Crystal, Space group, System, Method, Remark, Result, lab value
V2In, "I4/mmm, tetragonal", -, PBEsol+DMFT, -, maximum long-time d-shell magnetic moment in the paramagnetic phase 0.302 μB; maximum instantaneous local moment of a d shell 1.942 μB; quasiparticle mass renormalization 1.393, -
AlN (aluminum nitride), "P42/mnm, tetragonal", "(110) surface, 13.1 Å film", HSE06, -, ionization energy 6.45 eV, "AlN (P63mc): ionisation energy 9.5 eV (air-exposed epitaxial film, unchanged after sputter and anneal, synchrotron ARUPS)"
Ca2IrNiO6, C2/m, "Pd substituting for Ir, 1 in 4", r2SCANh, -, theoretical energy gap between occupied and unoccupied states 0.000 eV; total spin magnetic moment of the cell 13 μB; maximum local spin moment 1.629 μB, -
LaCrS3, "Pnma, orthorhombic", "(001) surface, 19.4 Å film", HSE06, -, magnetization M 0.60 μ_B/atom, -
V2WMo2, "R-3m, rhombohedral", "(10-11) surface, 7.2 Å film", HSE06, -, E_vac − EF 3.55 eV, -
Zr4TiC5, "I4/mmm, tetragonal", "(001) surface, 11.5 Å film", PBEsol, -, DOS within ~0.2 eV of EF 0.169 states/eV per atom, -
SnSi7Ge8, "P3m1, trigonal", "neutral antisite Sn on the Si sublattice (site 1 of 3), 32-atom cell, from the pure elements", mBEEF, doubtful: it includes the strain energy of another functional's geometry, E_form 0.28 eV, -
Sc6SnGeS4, "C2/m, monoclinic", -, r2SCAN+D3(BJ)-ATM, -, theoretical VBM–CBM gap 0.00 eV, -
beta-MoB2, R-3m, "Sc substituting for Mo, 1 in 8", HSE06, doubtful: it includes the strain energy of another functional's geometry, ΔE_sub -0.65 eV, -
Hf3Co4Si4, Immm, -, PBEsol, -, DOS within ~0.4 eV of EF 0.647 states/eV per atom, -
NbMoCr2C2, P4mm, -, HSE06, -, theoretical VBM–CBM gap 0.00 eV, -
Pb4SnSe5, "C2/m, monoclinic", "(100) surface, 18.6 Å film", r2SCAN+rVV10, -, specific surface energy 0.52 J/m^2, -
CuGaSTe, "Cc, monoclinic", -, r2SCAN, -, cell volume per atom 22.6 Å³ per atom, -
Mg8Pt2Ni, "C2/m, monoclinic", "(110) surface, 8.5 Å film", PBEsol, -, specific surface energy 1.05 J/m^2, -
HgZnS2, Pm, "neutral S vacancy (site 2 of 6), 24-atom cell, from the pure elements", PBEsol, -, E_form 1.37 eV, -
Ti2VMo2, -, "(0001) film, about 14 Å thick (on the ordered crystal's own axes), with Nb for the outermost Ti", r2SCAN, -, E_vac − EF 3.50 eV, -
HgP2, "P43212, tetragonal", "Pb incorporated on the P sublattice (next to 2 P), 1 in 32", PET-MAD-S 1.6+D3(BJ) (machine-learned potential), -, ΔE_sub 1.00 eV, -
La3Co2Si2N3, I4/mmm, -, PET-OMat-S (machine-learned potential), -, C44 76.29 GPa; ν (Hill average) 0.267; longitudinal acoustic velocity (polycrystalline average) 5.982 km s⁻¹; transverse wave speed cT in a polycrystalline solid 3.371 km s⁻¹; elastic-constant Debye temperature TD 443.5 K, -
Ga2I3, P21/c, "(100) surface, 12.8 Å film", PBEsol, -, conduction band minimum below the vacuum level 3.54 eV, -
K2AgAs, "Cmcm, orthorhombic", "Mn incorporated on the Ag sublattice, 12.5% Mn", HSE06, doubtful, theoretical width of the largest electronic gap close to EF 0.706 eV, -
Zr3C2Sn, "P63/mmc, hexagonal", -, SG4, -, DOS within ~0.4 eV of EF 0.273 states/eV per atom, -
Ti3InAl2, "P4/mmm, tetragonal", "(101) surface, 8.4 Å film", rev-vdW-DF2, doubtful: it includes the strain energy of another functional's geometry, specific surface energy 1.88 J/m^2, -
Fe2Co2Pd4As3P, "Fmm2, orthorhombic", -, MACE-MPA-0 (machine-learned potential), -, E_f -0.38 eV per atom, -
Sc4TeS, Imma, -, LDA, -, DOS within ~0.4 eV of EF 0.945 states/eV per atom, -